Simulation summary

Pt<sub>2</sub>NiCu<sub>3</sub> in C2/m, #12, palladium substitutional on platinum (Pd<sub>Pt</sub>), substitution level 1/12 | r2SCAN | substitutional energy 0.26 eV
Li2MgCoF6 in R3 | r2SCAN | maximum local spin moment 2.691 μB
Mg<sub>2</sub>YGa<sub>4</sub> in C2/c, #15, (001) surface plane, 8.7 Å thick layer | HSE06 | vacuum work function 3.92 eV
RbLiBr2 in Immm, (100) surface, 10.7 Å film | PBEsol+D3 | calculated electronic band gap 3.91 eV